First-principles data

crystal, space group, system, method, result
Na2SnCl4I2, #139, -, hybrid DFT (HSE06), calculated direct band gap 2.779 eV; 50th-percentile optical transition energy 8.629 eV
ordered In0.4Ga0.6P0.8Sb0.2, #160, -4.5% [11-20] uniaxial strain, DFT-PBEsol, calculated band-gap energy 0.00 eV
InGaS3, Cmc21, +1% uniaxial strain along [001], PET-OMAD-S+D3(BJ) (machine-learned potential), volume 21.2 Å^3/atom
CsPo, #194, -, PET-MAD-S 1.6 (machine-learned potential), Voigt–Reuss–Hill shear modulus 4.93 GPa; E_Hill 13.07 GPa; Hill-averaged Poisson ratio 0.327; longitudinal acoustic velocity (polycrystalline average) 1.942 km/s; polycrystalline shear wave velocity 0.986 km/s; θ_D from elastic constants 85.98 K